Simulation summary

formula & space group & system & method & C–Cu nearest-neighbour bond length for charge -2 [Å] & distance of the C atom from the lattice site, charge -2 [Å] \\
\hline
Cu$_{2}$O & #224 & C$_\text{O}$ & HSE06 & 1.83 & 0.02 \\